First-principles data

At the r2SCAN level, Mn_Li in rhombohedral LiNbO₃ in R3c, #161 (remark: this charge state isn't settled) shows a local moment on the Mn atom (charge +5, in its PAW sphere) of 1.96 μB, a local moment on the Mn atom (charge +4, in its PAW sphere) of 2.44 μB, a local moment on the Mn atom (charge +3, in its PAW sphere) of 2.83 μB, a local moment on the Mn atom (charge +2, in its PAW sphere) of 3.66 μB, a local moment on the Mn atom (charge +1, in its PAW sphere) of 4.41 μB and a local moment on the Mn atom (charge 0, in its PAW sphere) of 4.40 μB.